Simulation summary

[HISS] an O vacancy with added H near the interface of amorphous Al2O3 on amorphous SiO2, 0.5 Å into the amorphous Al2O3 from interface 2 (remark: one site in one model; shallow levels aren't counted; the passivant doesn't stay bonded at the defect; includes a wider rearrangement of the stack; probably a metastable form; its depth differs with its charge): stable charge with the Fermi level at the VBM of amorphous Al2O3 = 3 e, stable charge with the Fermi level at the CBM of amorphous Al2O3 = -1 e